First-principles data

r²SCAN+rVV10 predicts that the reaction Ge-O-H* + SiH(NMe2)3 → Ge-O-SiH(NMe2)2* + HNMe2 (next cycle's ligand exchange; following O-H* + GeCl4 → O-GeCl3* + HCl and then O-GeCl3* + H2O → O-GeCl2(OH)* + HCl and then O-GeCl2(OH)* + H2O → O-GeCl(OH)2* + HCl and then O-GeCl(OH)2* + H2O → O-Ge(OH)3* + HCl; the grafted Ge is bonded to one O of the surface) on α-cristobalite SiO2(101) with 4.9 single silanols per nm² (1.63 nm² cell) has a position of the slab's highest filled level on the vacuum scale prior to the reaction step of -8.07 eV, a slab ε_LUMO referenced to the vacuum level (before reaction) of -1.61 eV, a position of the slab's highest filled level on the vacuum scale following the reaction and release of any volatile product of -5.53 eV and a vacuum-aligned lowest empty level of the slab after reaction and purge of any gaseous product of -1.35 eV.
r²SCAN+rVV10 predicts that the etch step (*N)SiF3 + SF4(g) → *N(SF3) + SiF4(g) (SF4 breaking the last Si-N back bond; once the site has reacted with 2 HF; the site also has a dative bond) on β-Si3N4(0001) with surface group densities of 6.0 nm⁻² for NH2 and 6.0 nm⁻² for NH (1.50 nm² supercell) (remark: other bonds change too; the reference surface relaxed to a lower form) has a highest occupied orbital energy ε_HOMO of the slab relative to E_vac (post-step, any volatile product removed) of -5.00 eV, a lowest unoccupied eigenvalue of the reacted slab, referenced to the vacuum level, with no gas-phase products present of -2.64 eV and a change in outward dipole moment per cell after the reaction step and removal of any gaseous product, relative to the surface before the step of -0.01 e Å.
r²SCAN+rVV10 gives the etch step (*Si)2(*SiBr)SiBr + H2O(g) + H2O(g) → (*Si)2(*SiBr)Si(OH) + HBr(g) + H2O(g) (H2O replacing Br, with a second H2O as the proton's relay) on dimerized Si(100)-(2×1) with one terminal Si-Br bond per dimer atom (1.18 nm² supercell) (remark: its k-points omit Γ, so the gap may be too wide) a vacuum-referenced highest occupied eigenvalue of the slab prior to the step of -5.95 eV, a position of the slab's lowest empty level prior to reaction, with the vacuum level set to zero of -4.47 eV, a highest occupied orbital energy ε_HOMO of the slab relative to E_vac (post-step, any volatile product removed) of -5.94 eV and a lowest unoccupied eigenvalue of the reacted slab, referenced to the vacuum level, with no gas-phase products present of -4.47 eV.
r²SCAN+rVV10 gives the reaction O-Zr(NMe2)3* + H2O → O-Zr(NMe2)2(OH)* + HNMe2 (co-reactant's ligand exchange; following O-H* + Zr(NMe2)4 → O-Zr(NMe2)3* + HNMe2; the grafted Zr is bonded to one O and two OH of the surface) on (0001) surface of α-Al2O3, hydroxylated with 15.3 bridging OH per nm² (1.37 nm² surface cell) a position of the slab's highest filled level on the vacuum scale prior to the reaction step of -4.54 eV, a slab ε_LUMO referenced to the vacuum level (before reaction) of -0.97 eV, a position of the slab's highest filled level on the vacuum scale following the reaction and release of any volatile product of -4.84 eV and a vacuum-aligned lowest empty level of the slab after reaction and purge of any gaseous product of -1.01 eV.